When the (001) surface of Mo3NiB3 [Cmcm] (ending in half a plane of Ni over MoB) is calculated with r²SCAN, the outward relaxation of surface Ni atoms relative to the slab center is -0.12 Å.

When the (110) Ti$_{2}$NbSi$_{6}$ surface [C222, No. 21] (outermost layer half a layer of Ti, subsurface 2 Si) is calculated with r²SCAN, the outward relaxation of surface Ti atoms relative to the slab center is -0.14 Å.

When the (001) Tm(SeO$_{3}$)Cl surface [Pnma, No. 62] (outermost layer Cl, subsurface O) is calculated with r²SCAN, the outward relaxation of surface Cl atoms relative to the slab center is 0.39 Å.

When the (010) SmCoSi$_{2}$ surface [Cmcm, No. 63] (outermost layer Si, subsurface Sm) is calculated with r²SCAN, the outward relaxation of surface Si atoms relative to the slab center is -0.27 Å.

When the (103) Li$_{2}$AuSn$_{2}$ surface [I4$_{1}$/amd, No. 141] (outermost layer Li, subsurface Li and AuSn$_{2}$) is calculated with r²SCAN, the outward relaxation of surface Li atoms relative to the slab center is -0.32 Å.

When the (010) K$_{3}$Zr(SO$_{4}$)F$_{5}$·H$_{2}$O surface [P2$_{1}$/c, No. 14] (outermost layer O (out of SO$_{2}$), subsurface H, O, SO (out of SO$_{2}$), H, O, O, 2 K, F, K, ZrF$_{2}$, F, F, F, F, ZrF$_{2}$, K, F, 2 K, O, O, H and SO$_{2}$) is calculated with r²SCAN, the outward relaxation of surface O atoms relative to the slab center is -0.16 Å.

When the (0001) surface of BaRhRuO6 [P312] (ending in half a plane of Ba over 3 O) is calculated with r²SCAN, the outward relaxation of surface Ba atoms relative to the slab center is -0.47 Å.

We ran r²SCAN on the (101) Mn$_{3}$Co surface [I4/mmm, No. 139] (outermost layer half a layer of Mn, subsurface Mn, Mn and Co) and found that its outward relaxation of surface Mn atoms relative to the slab center is -0.11 Å.

We ran r²SCAN on a (001) slab of yttrium diselenide (YSe$_{2}$) [P2$_{1}$/c, No. 14] (outermost layer YSe$_{2}$, subsurface YSe$_{2}$) and found that its outward relaxation of surface Y atoms relative to the slab center is -0.41 Å.

We ran r2SCAN+U on the (010) surface of CaVO3 [P-1] (ending in O over Ca) and found that its outward relaxation of surface O atoms relative to the slab center is 0.02 Å.

We ran r2SCAN+rVV10 on the (010) Zn$_{2}$MnTe$_{3}$ surface [Cc, No. 9] (outermost layer ZnMnTe$_{2}$, subsurface Zn$_{2}$Te$_{2}$) and found that its outward relaxation of surface Te atoms relative to the slab center is 0.22 Å, its outward relaxation of surface Mn atoms relative to the slab center is -0.57 Å and its outward relaxation of surface Zn atoms relative to the slab center is -0.56 Å.

We ran r²SCAN on the (101) BaCaV$_{2}$O$_{7}$ surface [Pnma, No. 62] (outermost layer half a layer of O, subsurface O, VO, O, BaVO$_{2}$, half a layer of O and O) and found that its outward relaxation of surface O atoms relative to the slab center is -0.01 Å.

We ran r²SCAN on the (100) trirutile Al$_{2}$TeO$_{6}$ surface (outermost layer 3 O, subsurface Al$_{2}$Te) and found that its outward relaxation of surface O atoms relative to the slab center is 0.11 Å.

We ran r²SCAN on the (110) ZnInCrS$_{4}$ surface [Imma, No. 74] (outermost layer half a layer of Zn, subsurface S) and found that its outward relaxation of surface Zn atoms relative to the slab center is -1.35 Å.

When the (001) calcium ferrite-type CaAl$_{2}$O$_{4}$ surface (outermost layer O, subsurface CaO) is calculated with r²SCAN, the outward relaxation of surface O atoms relative to the slab center is -0.10 Å.

We ran r²SCAN on the (110) Ca$_{5}$AuZn$_{2}$ surface [I4/mcm, No. 140] (outermost layer half a layer of Ca$_{2}$Au$_{2}$, subsurface 2 Ca) and found that its outward relaxation of surface Au atoms relative to the slab center is -0.47 Å and its outward relaxation of surface Ca atoms relative to the slab center is 0.20 Å.